With PET-OMAD-S (machine-learned potential), we obtain for CaTiNP [R3m] a ΔEf of -1.23 eV/atom. With DFT-LDA, we obtain for Ge6Si5C [P3m1] a ΔEf of 0.25 eV/atom. With SevenNet-l3i5+D3(BJ) (machine-learned potential), we obtain for HgZnTe2 [R3m] a ΔEf of -0.24 eV/atom. In the lab, Zn3P2 (tetragonal, P42/nmc) shows a formation enthalpy of -159 kJ/mol, or -0.3296 eV/atom (298 K). With r2SCAN meta-GGA, we obtain for Zn3P2 [Pn-3m] a ΔEf of -0.07 eV/atom. With DFT (PBE), we obtain for Ti5Nb2N7 [C2/m] a ΔEf of -1.51 eV/atom. Calculations on GeSiCSn [Pmm2] with r2SCAN meta-GGA yield a ΔEf of 0.45 eV/atom. With r2SCAN meta-GGA, we obtain for BiAlO3 [Imma] a ΔEf of -2.29 eV/atom. With DFT (PBEsol), we obtain for Ba2MgCl4I2 [I4/mmm] a ΔEf of -2.09 eV/atom. Calculations on Ca2PbHfO6 [I4/m] with WC (remark: doubtful: it includes the strain energy of another functional's geometry) yield a ΔEf of -2.53 eV/atom. Calculations on RuFe2Ni [P4/mmm] with MACE-MPA-0 (machine-learned potential) yield a ΔEf of 0.12 eV/atom. Calculations on KCaHfNbO6 [F-43m] with DFT (PBEsol) yield a ΔEf of -2.99 eV/atom. With DFT-LDA, we obtain for NbTaCo6 [P4/mmm] a ΔEf of -0.31 eV/atom. Calculations on HfTaC2 [P4/mmm] with DFT-LDA yield a ΔEf of -0.87 eV/atom. Calculations on Sn2HfSiO8 [Cmm2] with SevenNet-0 (machine-learned potential) yield a ΔEf of -2.32 eV/atom. Calculations on BaSrTi2O6 [Imm2] with MACE-MPA-0+D3(BJ) (machine-learned potential) yield a ΔEf of -3.35 eV/atom. Calculations on Pb4SSe3 [Pmm2] with rev-vdW-DF2 yield a ΔEf of -0.59 eV/atom.